compound, space group, system, method, remark, result
Sc₅NiAg₄ intermetallic, "P4/mmm, tetragonal", "(1 1 0) slab, 6.9 Å film", LDA, -, density of states within about 0.2 eV of the Fermi level 1.023 states/eV per atom
MgIn₂Ga₂ intermetallic, "P4/mbm, tetragonal", "(1 0 0) slab, 10.8 Å film", BEEF-vdW, -, density of states within about 0.2 eV of the Fermi level 0.436 states/eV per atom
Ni₄AgAl₅ intermetallic, "P4/mmm, tetragonal", -, r2SCAN, -, density of states within about 0.2 eV of the Fermi level 0.357 states/eV per atom
CaCuIn₂ intermetallic, "Cmcm, orthorhombic", "(0 1 0) slab, 5.3 Å film", r2SCAN, "doubtful: the average over energy may be far from the value at the Fermi level itself, and can even change the other way", density of states within about 0.2 eV of the Fermi level 0.533 states/eV per atom
Fe₂Ni₅ intermetallic, "C2/c, monoclinic", "(0 0 1) slab, 12.7 Å film", HSE12s, -, density of states within about 0.2 eV of the Fermi level 0.210 states/eV per atom; spin polarisation near the Fermi level -6.86 %; largest spin moment on one atom 3.555 μB
La2Rh2Pd, P4/mbm, "(100) surface, 11.0 Å film", HISS, -, density of states within about 0.2 eV of the Fermi level 0.350 states/eV per atom
Ca8Y, I4/mmm, "(001) surface, 8.2 Å film", PBEsol, -, density of states within about 0.2 eV of the Fermi level 1.528 states/eV per atom
Ce₂Pd₂Pb intermetallic, "P4/mbm, tetragonal", -, HSEsol, -, density of states within about 0.2 eV of the Fermi level 1.001 states/eV per atom
L12 Pt₃In, "Pm3̄m, cubic", "(1 1 1) slab, 4.6 Å film", PBEsol+SOC, doubtful, density of states within about 0.2 eV of the Fermi level 1.030 states/eV per atom
Fe5Co2Pt2Ni, P4mm, -, HSE06, -, density of states within about 0.2 eV of the Fermi level 0.316 states/eV per atom; spin polarisation near the Fermi level -35.92 %; largest spin moment on one atom 3.497 μB
Ag₄Al₅ intermetallic, "P1̄, triclinic", "(1 0 0) slab, 16.1 Å film", HSE12, -, density of states within about 0.2 eV of the Fermi level 0.212 states/eV per atom
molybdenum phosphide MoP, "I4₁md, tetragonal", -, LDA, -, density of states within about 0.2 eV of the Fermi level 0.613 states/eV per atom; mean Fermi velocity 3.937 10⁵ m/s
TaPt₄ intermetallic, "I4/m, tetragonal", "(1 0 1) slab, 13.3 Å film", PBEsol, -, density of states within about 0.2 eV of the Fermi level 0.858 states/eV per atom
LiBa2RuO6, Fm-3m, "(110) surface, 11.3 Å film", PBEsol, -, density of states within about 0.2 eV of the Fermi level 0.527 states/eV per atom; spin polarisation near the Fermi level 42.10 %; largest spin moment on one atom 0.439 μB
PtGeSb, "P2₁/c, monoclinic", "(0 0 1) slab, 11.7 Å film", r2SCAN, -, density of states within about 0.2 eV of the Fermi level 0.278 states/eV per atom
tin selenide Sn₂Se₃, "P3̄m1, trigonal", "2D sheet, 1 layer", r2SCAN+D3(BJ), -, density of states within about 0.2 eV of the Fermi level 0.310 states/eV per atom
Au₃Cu₂In intermetallic, "Cmmm, orthorhombic", "(0 1 0) slab, 6.5 Å film", r2SCAN, -, density of states within about 0.2 eV of the Fermi level 0.308 states/eV per atom
Rh₅CoAl₄ intermetallic, "P4/mmm, tetragonal", "(1 1 0) slab, 4.2 Å film", r2SCAN, -, density of states within about 0.2 eV of the Fermi level 0.570 states/eV per atom; spin polarisation near the Fermi level -20.25 %; largest spin moment on one atom 2.248 μB
InGa₂N₂As, "Imm2, orthorhombic", "(0 1 0) slab, 5.4 Å film", HSE06, -, density of states within about 0.2 eV of the Fermi level 0.174 states/eV per atom
barium vanadium sulfide BaVS₃, "C222₁, orthorhombic", -, HSE06, -, density of states within about 0.2 eV of the Fermi level 0.054 states/eV per atom; spin polarisation near the Fermi level 98.39 %; largest spin moment on one atom 1.175 μB
ScHfRhZn intermetallic, "P4mm, tetragonal", "(1 1 0) slab, 9.1 Å film", PBEsol, -, density of states within about 0.2 eV of the Fermi level 0.705 states/eV per atom
ScHf₄Zn₅ intermetallic, "P4/mmm, tetragonal", "(1 1 0) slab, 9.2 Å film", r2SCAN+SOC, -, density of states within about 0.2 eV of the Fermi level 0.801 states/eV per atom
Ti4NiGaN2, P-6m2, "(11-20) surface, 5.9 Å film", r2SCAN+rVV10, -, density of states within about 0.2 eV of the Fermi level 0.611 states/eV per atom
Ag₂Sn intermetallic, "I4/mmm, tetragonal", -, r2SCAN+SOC, -, density of states within about 0.2 eV of the Fermi level 0.324 states/eV per atom
Ca₂C₂At, "C2/c, monoclinic", -, r2SCAN+SOC, -, density of states within about 0.2 eV of the Fermi level 0.498 states/eV per atom
TiW₃ intermetallic, "Immm, orthorhombic", "(0 1 0) slab, 6.6 Å film", LDA, -, density of states within about 0.2 eV of the Fermi level 1.159 states/eV per atom
Au₂AgZn intermetallic, "P4/mmm, tetragonal", -, PBEsol, -, density of states within about 0.2 eV of the Fermi level 0.269 states/eV per atom; mean Fermi velocity 10.61 10⁵ m/s; shear modulus (Hill average) 24.65 GPa; Young's modulus (Hill average) 69.96 GPa; elastic constant C11 157.4 GPa; elastic constant C12 130.6 GPa
TaMoAs2, P-3m1, "(10-10) surface, 8.6 Å film", HISS+SOC, -, density of states within about 0.2 eV of the Fermi level 0.472 states/eV per atom
Pd₂AuCu₂ intermetallic, -, "film, in (001) orientation,, about 9 Å thick ({110} on the underlying tetragonal axes)", HSE06, -, density of states within about 0.2 eV of the Fermi level 0.256 states/eV per atom
bcc Sr, -, -, PBEsol, -, density of states within about 0.2 eV of the Fermi level 1.140 states/eV per atom; mean Fermi velocity 2.863 10⁵ m/s
tantalum nickel telluride TaNi₂Te₂, "Pnma, orthorhombic", "2D sheet, 2 layers", HSE12s, -, density of states within about 0.2 eV of the Fermi level 0.337 states/eV per atom
Ta₄Ir intermetallic, "I4/m, tetragonal", -, BEEF-vdW, -, density of states within about 0.2 eV of the Fermi level 0.607 states/eV per atom